Simulation summary

HSE06 gives Al3 In3 Rb4 (Imm2) a volume of 36 Å³ per atom.